Simulation summary

clinohedrite (CaH2ZnSiO5), Vac_Si^{0} defect, 40-atom cell, chemical potentials of the pure elements
functional: r2SCAN+D3(BJ)
remark: doubtful: it includes the strain energy of another functional's geometry
formation energy: 13.53 eV

NaAg2InCl6 (R3), Sn substituting for In, 1 in 4
functional: r2SCAN+rVV10
net spin magnetisation per cell: 1 Bohr magnetons
largest local magnetic moment (spin contribution): 0.289 Bohr magnetons

(100) Cu3SbTe4 surface (I-42m), 6.0 Å thick layer
functional: r2SCAN meta-GGA
γ_surf: 0.46 J/m²

CuCo3La2As4 (P-4m2)
functional: DFT (PBEsol)
bulk modulus B: 133 GPa

YScAuAg (F-43m)
functional: r2SCAN meta-GGA
density of states within about 0.4 eV of the Fermi energy: 0.745 states/eV per atom

(010) Pt2B surface (Fddd), 10.7 Å thick layer
functional: MS1
WF: 5.40 eV

ordered CaMg0.5Zn1.5 (R-3m)
functional: r2SCAN meta-GGA
unit-cell edge length a: 5.684 Å
length of lattice vector c: 13.81 Å

(10-10) β-tellurium(VI) oxide surface, 5.7 Å thick layer
functional: SevenNet-l3i5 (machine-learned potential)
γ_surf: 0.89 J/m²

In2CuLiSe4 (I-42m), Cd_In defect, substituted fraction x = 1/8
functional: vdW-DF2
remark: doubtful: it includes the strain energy of another functional's geometry
substitution energy E_sub: 0.44 eV

(001) IrSiTe surface (P21/c), 5.8 Å thick layer
functional: WC
remark: doubtful
WF: 4.89 eV

(110) Co8Si surface (I4/mmm), 5.2 Å thick layer
functional: r2SCAN meta-GGA
magnetization M: 1.59 μB/atom

(001) MnCa2N3 surface (P-1), 5.8 Å thick layer
functional: r2SCAN meta-GGA
calculated VBM–CBM gap: 0.39 eV

(11-20) K2RbCs3Sb2 surface (P3m1), 15.4 Å thick layer
functional: DFT-LDA
valence band maximum below the vacuum level: 1.75 eV

SnCuAg2 (Pmmn), In_Sn defect, doped with 25% indium
functional: DFT-LDA
density of states within about 0.4 eV of the Fermi energy: 0.285 states/eV per atom

(010) ordered Hf0.5Zr0.5N surface (C2/m), 6.3 Å thick layer
functional: DFT (PBEsol)
density of states within about 0.2 eV of the Fermi energy: 0.636 states/eV per atom

V2Al (I4/mmm), neutral B interstitial, 27-atom cell
functional: HSE06 hybrid DFT
density of states within about 0.4 eV of the Fermi energy: 0.506 states/eV per atom